Computed values

* WS₂ (dopant: Nb, doping density: 10^19.7/cm³, growth: 800 °C at anion share 0.7): VASP (PBEsol with hybrid band edges) log₁₀(p/cm⁻³) 18.52, acceptor level E_A 0.186 eV, log10 of the solubility limit in cm⁻³ 20.36, chemical-potential supersaturation -0.355 eV
* BP (dopant: Be, doping density: 10^18.5/cm³, growth: 1100 °C at anion share 1): VASP (PBEsol) log₁₀(p/cm⁻³) 18.28, acceptor level E_A 0.0710 eV, log10 of the solubility limit in cm⁻³ 18.76, chemical-potential supersaturation -0.0855 eV
* WSe₂ (dopant: Nb, doping density: 10^20.4/cm³, growth: 1000 °C at anion share 0.7): VASP (PBEsol with hybrid band edges) log₁₀(p/cm⁻³) 20.40, log10 of the solubility limit in cm⁻³ 20.78, chemical-potential supersaturation -0.224 eV
* GaSb–AlSb alloy (40% AlSb) doped with Be to 10^19.91 cm⁻³, grown at 700 °C, anion share 1 and a hydrogen partial pressure of 10^−3 bar, with a post-growth anneal at 350 °C: our DFT code (r²SCAN) log₁₀(p/cm⁻³) 19.91, acceptor level E_A 0.0177 eV, log10 of the solubility limit in cm⁻³ 20.50, chemical-potential supersaturation -0.325 eV